Simulation summary

| crystal | symmetry | case | functional | remark | result |
|---|---|---|---|---|---|
| Ru(0001)-p(2×2)-O (θ = 1/4, hcp sites) | - | Si atom (in a molecule with no bond to the surface; bonded to O and 3 C) of intact adsorbed SiMe3(OEt), at a coverage of 0.99/nm² | RPBE ΔSCF on r²SCAN+rVV10 geometries | its lab check passed, but had no case like this; the hole is probably overscreened in this small cell | BE(Si 2p3/2) relative to the Fermi edge with single-line experimental calibration 100.90 eV |
| Al3Hf | I4/mmm | Al-rich by 0.2 at.%, D0_22 phase | PBEsol + transition-state theory with r²SCAN vibrations | the same calculation in r2SCAN missed its lab check on diffusion in compounds; a lower path may exist | local Arrhenius slope −kB ∂ln D/∂(1/T) at 300 °C for net-transport, non-tracer D of whole formula units along c 4.71 eV; log10 of the mass-transport (not tracer) diffusion coefficient of whole formula units in cm²/s at 100 °C along the c axis -64.8; log10 of the mass-transport (not tracer) diffusion coefficient of whole formula units in cm²/s at 300 °C along the c axis -42.6; log10 of the mass-transport (not tracer) diffusion coefficient of whole formula units in cm²/s at 400 °C along the c axis -36.5 |
| amorphous oxide of In and Ga in the atomic ratio 2:1 | - | In atom (bonded to 5 O; 3.63 Å from the defect) at an O vacancy holding two H (charge +2; as one H on metal and a hydroxyl; the missing O was bonded to 1 In and 2 Ga; nearest metals Ga at 2.0 Å, Ga at 2.1 Å, In at 2.4 Å, In at 3.0 Å and Ga at 3.7 Å) | LAK on r²SCAN geometries | such values missed their lab check, which had only other elements; a learned potential made the glass | ¹¹⁵In quadrupole coupling C_Q (eQV_zz/h) -164 MHz |
| Mo(100) surface carrying 10.1 adsorbed hydrogen atoms per nm², with no termination before adsorption | - | reaction 1/2 H2(g) → H(surface), 0.79 nm^2 surface supercell | rev-vdW-DF2//r²SCAN+rVV10 | r2SCAN+rVV10 missed its lab check; r2SCAN+rVV10's magnetism here may be an artefact | ΔEr averaged over coverage from 0 to this value -0.63 eV; average ΔE of reaction over the coverage range from 7.6 per nm² to the present coverage -0.57 eV |
| amorphous oxide of In and Zn in the atomic ratio 1:5 | - | metal with a share of the trapped electrons at an O vacancy holding one H (charge -1; with two electrons trapped on metals) | HSE06 on r²SCAN geometries | such values missed their lab check; a learned potential made the glass; most sites may ionize in a larger cell; some sites include a lasting rearrangement of the glass; most sites are probably less stable than at charge +1 | mean abs(C_Q) of ⁶⁷Zn over 13 sites coordinated by 3 O 18.4 MHz |
| hexagonal lanthanum oxide | P-3m1 | H(i)–Ge(La) center, charge +1, spin 1/2, about Cs symmetry, nucleus: Ge with 4 O at 1.86 to 1.93 Å, part of the defect and with the most spin | PBEsol on HSE06 geometries | this charge is never the stable one; the isotropic part lacks core polarization | isotropic hyperfine coupling A_iso of the ⁷³Ge nucleus -544 MHz; ⁷³Ge anisotropic hf coupling A_aniso (A∥ = A_iso + 2A_aniso) -9.66 MHz |
| paired Nb_W and F_S substitutionals at adjacent sites in free-standing monolayer 2H-WS2 | - | - | HSE06 | such sites, shapes and spins missed their lab check | shortest Nb–F interatomic distance at charge 0 2.24 Å; Bader charge of Nb for the defect in charge state 0 1.72 e; shortest F–W interatomic distance at charge 0 2.19 Å; Bader charge of F for the defect in charge state 0 -0.74 e; μ_spin, net, at charge -1 1 μB; shortest Nb–F interatomic distance at charge -1 2.17 Å |
| freestanding HfO2 membrane with (100) faces and 5 cation layers, derived from the centrosymmetric Pbcn polymorph | - | bare slab, Miller indices for a 4.9 × 5.7 × 5.2 Å cell | one-shot HSE06 on r²SCAN+rVV10 orbitals and geometries | not checked against measurements; it may have no barrier to the lower form; only metastable | specific surface energy (mean of both faces) 1.95 J m-2; relative energy ΔE referenced to monoclinic P21/c bulk 788.1 meV per cation |
| an extra Cl atom in amorphous TiSi | - | in one cell, at the highest saddle of the easiest endless path, with nearby atoms Ti 2.27, Ti 2.32, Ti 2.34, Ti 2.51, Si 2.60 Å away, without zero-point energy | RPBE on rescaled r²SCAN geometries | not checked against measurements; for H in metallic glasses such barriers are mostly above the measured ones; a learned potential made the glass | activation energy of permeability (per atom, from Cl2 gas) 2.69 eV |
| unsaturated bond on a Si atom bonded to three other Si atoms, close to the interface of Al2O3 on Si(001) | - | 0.5 Å into the Si from interface 2, the lower (001) face of Si against Al2O3, total charge 0, reaction: among the atoms of Si-Cl + H2O, a step that breaks Si-Cl, Al-O and O-H and forms Si-O, Al-Cl and O-H | HISS | one path at one site in one model; a more direct path may be much lower; more than one step, with one saddle converged; not checked against measurements | relative energy of the transition structure (zero: neutral passivated defect alone + gaseous H2O) 0.87 eV |
| amorphous HfO2 on amorphous In3GaZn2O8 | - | O atom (bonded to 1 H at 0.96 Å, 1 Zn at 2.04 Å, 1 Hf at 2.16 Å and 1 In at 2.28 Å; bonded to the added H; 1.2 Å into the amorphous In3GaZn2O8 from the interface) at an O vacancy with added NH (charge +2; 0.4 Å into the amorphous In3GaZn2O8 from the interface) in a stack | r²SCAN ΔSCF on HSE06 geometries | atoms' shifts narrowly missed their lab check; one small model of the interface; includes a wider rearrangement of the stack; the passivant doesn't stay bonded at the defect; a lower structure may be missing | O 1s core-level shift with respect to the mean binding energy in the interior of a-In3GaZn2O8 without the defect 1.89 eV |
| clean GaP(001)-(2×4) mixed-dimer reconstruction | - | reaction Sb(CH3)3(g) → Sb(CH3)2* + CH3* (dissociative adsorption; Sb(CH3)2 goes to the P atom and CH3 to the Ga atom) at the two atoms of one dimer (bare Ga and bare P), slab area 2.36 nm² per cell | r²SCAN+rVV10 | so low a frequency is only rough | lower bound for the imaginary frequency ν‡ at the saddle point 172 cm^-1 |
| Ru(EtCp)2 adsorbed on Ge(100)-(2×1), with one OH and one H on each dimer, and every OH on the same side of the row | - | intact molecule, surface coverage 0.78 nm^-2 | rev-vdW-DF2//r²SCAN+rVV10 | not checked against measurements | binding energy to the surface (negative if bound) -0.75 eV |
| 4H-silicon carbide | - | H at an interstitial site neighboring vanadium at the Si position, 4H polytype, charge -1, spin 1/2, on the hexagonal site of Si, about Cs symmetry, nucleus: Si with 4 C at 1.87 to 1.92 Å and 1 H at 1.92 Å, 2.98 Å from the atom with the most spin, mean of 2 alike | PBEsol on HSE06 geometries | a mean over unlike nuclei or directions | integrated spin magnetization in the atom's Voronoi volume 0.009 electrons |
| CoH(PF3)4 adsorbed on Co/Si-terminated CoSi(100) precovered with 14.1 Si per nm² | - | 1.56 nm² cell | rev-vdW-DF2 | - | q_Bader(ads) -0.18 e; Δφ on adsorption 0.04 eV; maximum harmonic vibrational wavenumber of the adsorbate 1775 cm^-1 |
| Pt_2 on fully CH3-terminated Si(111) (one CH3 on each top Si atom) | - | - | r²SCAN+rVV10 | this method missed its lab check; reactions weren't searched for, so a lower one may exist | energy difference E(surface bonds broken) − E(lowest intact form) -4.51 eV |
| HZO (HfZrO4) | P-1 | Ag(Zr), alloy with an ordered atomic arrangement | HSE06 | less sure for a partly filled d or f shell; the host's gap may be too narrow | (+1/−1) transition level above the valence band 1.33 eV; (+1/−1) transition level below the conduction band 4.12 eV; (−1/−2) double acceptor level above the valence band 2.08 eV; (−1/−2) double acceptor level below the conduction band 3.36 eV; (−2/−3) triple acceptor level above the valence band 2.98 eV; (−2/−3) triple acceptor level below the conduction band 2.47 eV |
| α-cristobalite SiO2(101) with 4.9 single silanols per nm² | - | band of the bend of OH bonded to Hf (mixed with the torsion of OH bonded to Si; the higher in wavenumber of 2 such; one mode per cell) at the reacting site after the step O-Hf(C5H5)(OH)2* + H2O → O-Hf(OH)3* + CpH (earlier: HfCp(NMe2)3 binds at O-H and loses NMe2 as HNMe2, then H2O replaces the grafted group's NMe2 with OH, releasing HNMe2 (twice)), 1.6 nm² cell | PBEsol | not checked against measurements; the product may have lower forms; less sure, as it couples to atoms that were held; rough, from few k-points | infrared band strength per cell, summed over the two in-plane axes 110 km/mol |
| reaction IrCp(CO)2* → Ir(cyclo[CCHCHCHCH])(CO)2* + H* on Ir(211) precovered with 1.6 (Cp) per nm² | - | cell cross-section 1.82 nm^2 | harmonic transition-state theory on r²SCAN+rVV10//rev-vdW-DF2 | the same calculation in rev-vdW-DF2 missed its lab check on clean surfaces' barriers; may be too fast, as any rise to the separated fragments isn't counted | log10 of the rate constant of the forward reaction in s⁻¹ at 200 °C 9.1; log10 of the rate constant of the forward reaction in s⁻¹ at 300 °C 9.8; log10 of the rate constant of the forward reaction in s⁻¹ at 400 °C 10.3; log10 γ (reaction probability per gas-phase collision with the surface, no blocking by the layer, 300 °C) 0.0 |
| third transition state in the aqueous cleavage of the Ge-H bond of GeH2(GeH3)-H (a cluster model of germanium) by NH2O⁻ | - | 3 further explicit waters, etchant at 1 mol/L, associative path; at this point: H transfer | ωB97M-V/SMD//B3LYP-D4 | - | partial charge on the central Ge from IAO population analysis 0.68 e; IAO atomic charge on the departing H atom -0.46 e |
| amorphous In2O3 (a-In2O3) | - | O atom (bonded to 3 In; to 4 In without the defect; 3.56 Å from the defect) at interstitial H (charge -1; as a hydroxyl; nearest metals In at 2.5 Å, In at 2.6 Å, In at 2.8 Å, In at 2.9 Å and In at 3.3 Å) | r2SCAN | not checked against measurements; a learned potential made the glass; it may ionize in a larger cell; metals trap two of the electrons, and in HSE06 such forms are almost never as stable as charge +1; without the cell's charged background, about 0.2 eV higher per unit of positive charge; with the core hole its sign may differ | O 1s BE shift (initial state only) vs. mean O BE of the defect-free film -0.54 eV; change in the atom's initial-state O 1s binding energy on introducing the defect -0.43 eV |
| surface reaction SiH3N(CH3)2* → N(CH3)2* + SiH3* over Si-terminated C54-phase TiSi2(111) pre-covered by 8.8 adsorbed CH3 per square nanometre | - | cell cross-section 1.36 nm^2 | harmonic transition-state theory on rev-vdW-DF2 | this method missed its lab check on clean surfaces' barriers; the surface itself rearranges; an adsorbed state may be short-lived; it may split as it lands; the barrier may be far too high, as the path may not begin at the reactant's lowest pose; the layer rearranges into a higher form than its reference, and a lower one may exist; may include a further rebuilding of the surface; the barrier may be far too high, as the top wasn't joined to the reactant; no saddle, as the path falls straight to the products; may be too fast, as any rise to the separated fragments isn't counted | log10 of the rate constant of the forward reaction in s⁻¹ at 200 °C -13.3; log10 of the rate constant of the forward reaction in s⁻¹ at 300 °C -9.4; log10 of the rate constant of the forward reaction in s⁻¹ at 400 °C -6.6 |
| vacancy on the Ga site near the interface of Si3N4 on both polar surfaces of Al0.25Ga0.75N | - | 0.7 Å into the Al0.25Ga0.75N from interface 1, the metal face, (0001), of Al0.25Ga0.75N against Si3N4, at a site bonded to 4 N, Fermi level at the VBM of Al0.25Ga0.75N, against α-Ga | HISS | one site in one model; includes a wider rearrangement of the stack; not converged with the cell's size; a hybrid's energy for a metal is a doubtful reference; not checked against measurements | formation energy for a defect charge of +4 1.87 eV; formation energy for a defect charge of +3 2.41 eV |
| interstitial Co in amorphous Ge2As3Se5 | - | charge state 0, averaged over the lowest-energy site in each cell | DD-PBE0 on r²SCAN geometries | not checked against measurements; a learned potential made the glass; the guest binds to a flaw of the glass in some cells; the glass settled further in some cells | E_sol (ref. free Co atom) -3.93 eV |
| antimonselite (antimony selenide) | - | N(i), optimal growth conditions for doping, N at -1.03 eV on a chemical-potential scale where the pure element is 0 | r²SCAN+rVV10 with HSE06 band edges | a lower state may be missing; not checked against measurements | defect formation energy of the -3 charge state for EF at the valence band edge 5.68 eV; defect formation energy with EF halfway between the VBM and CBM 2.96 eV |
| otherwise clean Ge0.875Sn0.125(001)-2×1 with its in-plane lattice constant fixed to that of Ge (strain −1.9%) | - | reaction Cl* + H* → HCl(g) (recombinative desorption) at neighbouring atoms of two dimers in one row (Ge-Cl and Ge-H), periodic surface cell, 2.56 nm² | transition-state theory on r²SCAN+rVV10 | this method missed its lab check on barriers; a state with two lone dangling bonds may have a lower, spin-polarized form; one random arrangement of the alloy; the products lie above the transition state; the saddle may be that of another motion | log₁₀ of the first-order rate constant for barrier crossing at 300 °C, in s⁻¹ 1.0; log₁₀ of the first-order rate constant for barrier crossing at 400 °C, in s⁻¹ 3.0; log₁₀ of the first-order rate constant for barrier crossing at 500 °C, in s⁻¹ 4.5 |
| CH4 on GaAs(110) with every top Ga capped by one OH and every top As capped by one H | - | intact molecule, surface coverage 0.74 nm^-2 | HSE06-D3//r²SCAN+rVV10 | not checked against measurements; the surface is metastable, as it has a lower form | binding energy to the surface (negative if bound) -0.16 eV |
| ferroelectric LiNbO3 | R3c | Mn on Li's site, in the growth that favours it most, with chemical potentials relative to the elements of -0.5 eV for Mn and -1.75 eV for Li | r²SCAN with HSE06 band edges | not checked against measurements | defect formation energy of the +5 charge state for EF at the valence band edge -10.87 eV; defect formation energy of the +4 charge state for EF at the valence band edge -10.21 eV; defect formation energy of the +3 charge state for EF at the valence band edge -9.55 eV; defect formation energy of the +2 charge state for EF at the valence band edge -6.83 eV; defect formation energy of the +1 charge state for EF at the valence band edge -3.86 eV; defect formation energy of the 0 charge state for EF at the valence band edge 0.86 eV |
| chlorine diffusion along the Σ5 (310)[001] symmetric tilt grain boundary in fcc rhodium | - | - | RPBE | the same calculation in r2SCAN missed its lab check; may depend on the cell's width | activation enthalpy of diffusion in the [001] direction, including any defect formation enthalpy 1.24 eV; activation energy in the easiest direction minus the bulk value -1.36 eV; segregation-corrected activation energy difference, Qgb + E_seg − Q_bulk (easiest direction) -2.81 eV |
| reaction Al(CH3CH(CH2)CH3)3* → Al(CH3CH(CH2)CH3)2* + CH3CH(CH2)CH3* on Al-terminated θ-CuAl2(001) precovered with 5.5 I per nm² | - | cell cross-section 1.83 nm^2 | harmonic transition-state theory on optB88-vdW//rev-vdW-DF2 | the same calculation in rev-vdW-DF2 missed its lab check on clean surfaces' barriers; the surface itself rearranges; the layer rearranges into a higher form than its reference, and a lower one may exist; the search may have missed a lower arrangement of the layer; only an estimate, as no saddle converged; may be too fast, as any rise to the separated fragments isn't counted | log10 γ (reaction probability per gas-phase collision with the surface, no blocking by the layer, 300 °C) -5.9 |
| baddeleyite (zirconia) | - | Sr(Zr)–C(O) center, charge +1, spin 1/2, on the O site with 3 Zr at a mean 2.09 Å, about C1 symmetry, nucleus: O with 4 Zr at 2.13 to 2.28 Å, 3.09 Å from the atom with the most spin | HSE06 | this charge is never the stable one | PAW-sphere p spin population of the atom 0.019 electrons |
| S on O's site near the interface of amorphous HfO2 on monolayer WS2 | - | 1.3 Å into the amorphous HfO2 from interface 1, at a site bonded to 3 Hf, Fermi level at the VBM of monolayer WS2, against orthorhombic S8 and O2 molecules | HSE06+D3(BJ) | one site in one model; not checked against measurements | formation energy for a defect charge of +1 2.21 eV; formation energy for a defect charge of 0 2.44 eV |